Computed values

compound & system & theory & remark & activation barrier (from the adsorbed state) [eV] & transition-state energy (relative to the separated reactants) [eV] & reverse barrier [eV] & overall barrier (largest rise from any state to a later one) [eV] \\
\hline
amorphous SiO$_{2}$ at a free-OH density of 1.4 nm⁻² & ligand transfer O* + SOCl2 → O-SOCl* + Cl*, which hands Cl to a top Si atom (originally bonded to 4 O), 1.45 nm² slab cell & RPBE//r2SCAN+rVV10 & not checked against measurements; one patch of a glass that a learned potential made; the barrier may be largely the molecule's release from another site; the site is in a strained three-membered ring; the surface is metastable, as it has a lower form & 1.73 & 1.85 & 1.99 & 1.85 \\